DFT results

KFeSiO₄ (space group P6₃) was studied in PBE, where its formation enthalpy equals -2.1 eV atom⁻¹.
Within r2SCAN, Sc6IrTe2 (space group P-62m) is found to have a formation enthalpy of -0.9 eV atom⁻¹.
BaSrVO₄ (space group I4mm) was studied in r2SCAN+U, where its volumetric mass density equals 5.62 g/cm3 and its formation energy with respect to competing phases equals 33 meV/atom.
Within r2SCAN+U, CsMnF₅ (space group Pnma) is found to have a calculated min. direct gap of 3.37 eV.
Mg₂CoMn₃O₈ (space group C2/m) was studied in r2SCAN, where its atomic volume equals 11 Å³/atom.
Within r2SCAN, Ruddlesden-Popper SrLa₂Al₂O₇ (space group I4/mmm) (element: Al) is found to have an Al EFG Vzz of 1.42 10²¹ V/m², an EFG asymmetry parameter η at Al of 0.00, a ²⁷Al nuclear quadrupole coupling constant CQ of 5.03 MHz and a ν_NQR of the highest-frequency ²⁷Al line of 1.51 MHz.
K₂LiMnF₆ (space group C2/m) was studied in r2SCAN+U (remark: the magnetic order is undecided), where its maximum local magnetic moment equals 3.29 μB, its Js equals 0.35 T and its energy of the lowest non-ferromagnetic order relative to the ferromagnetic state equals 0.0 meV per magnetic atom.
Li₃Zr₆Cl₁₁ (space group P3̄m1) was studied in r2SCAN, where its calculated E_gap equals 0.6 eV.